r2SCAN+rVV10 gives the reaction O-H* + SiMe2(OMe)2 → O-SiMe2(OMe)* + MeOH (first ligand exchange) on hydroxylated α-Al2O3(0001) slab carrying 15.3 bridging OH groups per square nanometre (A_cell = 1.37 nm²) (remark: charges from the smooth valence density) a net Bader charge of the reacting Si at the TS of 3.02 e.

r2SCAN+rVV10 predicts that the etch step (*N)2(*NH)SiH + HF(g) → (*N)2SiHF···*NH2 (HF adding across the Si-N back bond (to *NH)) on β-Si3N4(0001) with 6.0 Si-H and 6.0 NH per nm² (A_cell = 1.50 nm²) (remark: charges from the smooth valence density) has a Bader charge on the reacting Si in the TS of 2.97 e, a Bader charge on the reacting N in the TS of -1.85 e, a Bader charge on the reacting F in the TS of -0.82 e and a Bader charge on the reacting H in the TS of 0.58 e.

r2SCAN+rVV10 predicts that the etch step (*O)3Si(CH3) + HF(g) + HF(g) → (*O)2SiF(CH3) + *OH + HF(g) (HF breaking the Si-O back bond, with a second HF as the proton's relay) on α-cristobalite SiO2(101) surface with 4.9 Si-CH3 groups per nm² (A_cell = 1.63 nm²) (remark: the saddle covers only a later part of the step; charges from the smooth valence density) has a Bader charge on the reacting Si in the TS of 3.13 e and a Bader charge on the reacting O in the TS of -1.49 e.